DFT results

## tetragonal Al2 Ca1 Pd1 Pt1 (P4/nmm), neutral vacant Ca site, vs. pure elements, 40 atoms/cell
DFT-HSE06 results
remark: doubtful: it includes the strain energy of another functional's geometry
ΔEf: 3.15 eV

## cubic Fe11 Si5 (Pm3̄m), Fe-site Co (next to 3 Fe and 5 Si), on 1 of 22 sublattice sites
DFT-HSE06 results
remark: doubtful: it includes the strain energy of another functional's geometry
substitution energy: -1.00 eV

## triclinic Ge6 Si1 Sn5 (P1), neutral vacant Sn site (next to 1 Ge and 3 Sn), vs. pure elements, 24 atoms/cell
DFT-r2SCAN results
remark: doubtful: it includes the strain energy of another functional's geometry
ΔEf: 1.62 eV

## Heusler MnFe₂Ge
DFT-HSE06 results
mean density of states in a window of roughly ±0.2 eV centred on EF: 0.702 states/eV per atom
degree of spin polarisation around EF: -58.71 %
max. atomic spin moment ms: 3.049 μB

## triclinic Sb1 Sc1 Se1 Te2 (P1), neutral Te on the Sb site (site 2 of 3), vs. pure elements, 30 atoms/cell
vdW-DF-cx results
remark: doubtful: it includes the strain energy of another functional's geometry
ΔEf: 1.02 eV

## tetragonal Pb2 S3 Se1 Sn2 (P4mm), (110) surface plane, film thickness 5.9 Å
HISS+SOC results
valence band maximum below the vacuum level: 5.00 eV

## rhombohedral Se1 Te2 Zr3 (R32)
optPBE-vdW results
mean atomic volume: 23.3 Å^3/atom

## monoclinic Cd2 Hg1 Mg2 Te5 (Cm)
DFT-PBEsol results
calculated largest energy gap near the Fermi level: 0.966 eV
calculated energy of the lowest unoccupied state relative to the highest occupied state: 0.966 eV

## orthorhombic Al1 Cu3 Ti2 (Cmmm)
AM05 results
magnetic moment: 0.21 Bohr magnetons per atom

## rhombohedral Cr6 La1 S8 (R3̄), S-site P (3-fold site), on 1 of 16 sublattice sites
rVV10 results
mean density of states in a window of roughly ±0.4 eV centred on EF: 0.437 states/eV per atom

## YAgSTe (P21)
r²SCAN+rVV10 results
mh* (harmonic average over directions): 0.478 m₀

## wolframite-type magnesium wolframate (P2/c), Mg-site Sr, on 1 of 4 sublattice sites
mBJ results
calculated largest energy gap near the Fermi level: 4.553 eV
calculated energy of the lowest unoccupied state relative to the highest occupied state: 4.553 eV
experimental value: undoped MgWO4 (wolframite, P2/c): band gap = 4.06 eV (direct, optical absorption)

## rhombohedral Co4 Ir1 Ni2 (R3m), (112̄0) surface plane, film thickness 3.8 Å
DFT-r2SCAN results
mean nearest-neighbor separation: 2.316 Å
extent of the slab's atomic coordinates along the surface normal: 2.494 Å
minimum interatomic distance: 2.187 Å

## hexagonal Mo1 Sn1 Te4 (P6̄m2), neutral Te on the Sn site, vs. pure elements, 24 atoms/cell
DFT (LDA) results
remark: doubtful: it includes the strain energy of another functional's geometry
ΔEf: 0.34 eV

## trigonal Br6 Cr1 Li1 Rb2 (P3̄m1), (101̄0) surface plane, film thickness 18.9 Å
DFT-PBEsol results
max. atomic spin moment ms: 2.858 μB

## monoclinic Pd1 V5 (C2/m), (010) surface plane, film thickness 9.1 Å
DFT-PBEsol results
electron work function: 3.86 eV

## Ge3 Rh5, (100)-oriented film, ~14 Å thick, outermost Rh replaced by Pt
optPBE-vdW results
electron work function: 4.98 eV

## orthorhombic Ge1 Ir1 Ti1 (Pnma), neutral vacant Ge site, supercell size: 24 atoms
r²SCAN+SOC results
mean density of states in a window of roughly ±0.4 eV centred on EF: 0.546 states/eV per atom

## rhombohedral F6 Hg1 Na3 (R3)
HSE12s results
remark: doubtful: the average over energy may be far from the value at the Fermi level itself, and can even change the other way
mean density of states in a window of roughly ±0.4 eV centred on EF: 0.544 states/eV per atom

## Al2 Au1 Sc3, (110)-oriented film, ~10 Å thick
DFT-r2SCAN results
calculated band gap: 0.00 eV

## tetragonal Cu2 Pt3 W1 (P4/mmm), (110) surface plane, film thickness 5.9 Å
DFT-r2SCAN results
mean nearest-neighbor separation: 2.631 Å
extent of the slab's atomic coordinates along the surface normal: 4.034 Å
minimum interatomic distance: 2.600 Å

## SrTiPt2Al (I-4m2), neutral Al-on-Ti antisite, 25-atom cell
DFT-r2SCAN results
mean outward relaxation of the nearest neighbours around the defect: 0.002 Å
greatest distance moved by any host atom: 0.048 Å

## SrCoTeO5 (C2/c)
SevenNet-l3i5 (machine-learned potential) results
mean atomic volume: 14.3 Å^3/atom

## tetragonal Li1 Rb1 Se1 (P4/nmm), (100) surface plane, film thickness 16.0 Å
DFT-HSE06 results
conduction band minimum below the vacuum level: 1.57 eV